{"formula": "tetragonal Pt₄NiCo₃(113) surface", "sg": "P4mm, No. 99", "xc": "r2SCAN meta-GGA", "γ_surf [J m-2]": 2.12}
{"formula": "orthorhombic Co₂Fe₃B₂(131) surface", "sg": "Cmmm, No. 65", "xc": "r2SCAN meta-GGA", "γ_surf [J m-2]": 2.62}
{"formula": "orthorhombic InK₃As₂(211) surface", "sg": "Ibam, No. 72", "xc": "r²SCAN+rVV10", "γ_surf [J m-2]": 0.37}
{"formula": "hexagonal PtLu₂Si₃(101̄1) surface", "sg": "P6/mmm, No. 191", "xc": "r2SCAN meta-GGA", "γ_surf [J m-2]": 1.49}